gas-phase electron-impact dissociative ionization e + NHF → NF⁺ + H + 2e by ωB97M-V//ωB97X-D3(BJ) (remark: not checked against measurements) => minimum energy thermochemically required for the reaction at 0 K 15.37 eV
gas-phase dissociative ionization e⁻ + MoCl5(SMe) → MoCl5⁺ + SMe + 2 e⁻ by r2SCAN-D4//ωB97X-D3(BJ) (remark: not checked against measurements) => minimum energy thermochemically required for the reaction at 0 K 9.72 eV
the gas-phase dissociative electron attachment e⁻ + GaMe2I → GaMeI⁻ + CH3 by CCSD(T)//ωB97X-D3(BJ) (remark: not checked against measurements) => minimum energy thermochemically required for the reaction at 0 K 1.02 eV
gas-phase dissociative ionization e⁻ + Hf(OiPr)2 → Hf(OiPr) + OiPr⁺ (rearranged) + 2 e⁻ by r2SCAN-D4//ωB97X-D3(BJ) (remark: not checked against measurements) => minimum energy thermochemically required for the reaction at 0 K 10.61 eV
dissociative electron attachment to gas-phase AlH(vinyl) yielding C2H3⁻ and neutral AlH by PBE0-D3(BJ)//ωB97X-D3(BJ) (remark: not checked against measurements) => minimum energy thermochemically required for the reaction at 0 K 1.89 eV
gas-phase DEA channel Ir(CO)4 + e⁻ → Ir(CO)3⁻ + CO by ωB97M-V//ωB97X-D3(BJ) (remark: not checked against measurements) => minimum energy thermochemically required for the reaction at 0 K -1.11 eV
gas-phase dissociative ionization e⁻ + AlF3(py) → AlF3⁺ + pyridine + 2 e⁻, py: pyridine by ωB97M-V//ωB97X-D3(BJ) (remark: not checked against measurements) => minimum energy thermochemically required for the reaction at 0 K 15.99 eV
gas-phase dissociative ionization e⁻ + Ga(vinyl) → Ga + C2H3⁺ + 2 e⁻ by PBE0-D3(BJ)//ωB97X-D3(BJ) (remark: not checked against measurements) => minimum energy thermochemically required for the reaction at 0 K 11.66 eV
the gas-phase dissociative ionization e⁻ + Nb(NtBu)F → Nb(NtBu) + F⁺ + 2 e⁻ by PBE0-D3(BJ)//ωB97X-D3(BJ) (remark: not checked against measurements) => minimum energy thermochemically required for the reaction at 0 K 23.23 eV
gas-phase dissociative ionization e⁻ + Zn(OH)(Me-amd) → Zn(OH)⁺ + Me-amd + 2 e⁻, Me-amd: N,N'-dimethylacetamidinato by ωB97M-V//ωB97X-D3(BJ) (remark: not checked against measurements) => minimum energy thermochemically required for the reaction at 0 K 12.28 eV
the gas-phase dissociative electron attachment e⁻ + PtCp(OH) → Pt(OH) + Cp⁻ by B2GP-PLYP-D3(BJ)//ωB97X-D3(BJ) (remark: not checked against measurements) => minimum energy thermochemically required for the reaction at 0 K 1.90 eV
the gas-phase dissociative electron attachment e⁻ + Cr(CO)3 → Cr(CO)2⁻ + CO by r2SCAN-D4//ωB97X-D3(BJ) (remark: not checked against measurements; a ground state's spin is unsure) => minimum energy thermochemically required for the reaction at 0 K 0.65 eV